First-principles data

compound & symmetry & theory & volume per atom [Å^3/atom] \\
\hline
Cd3Hg2S5 & R3m & Stillinger-Weber (force field) & 25 \\
Al$_2$B$_2$P$_3$As & P3m1 & HSE06 hybrid DFT & 16 \\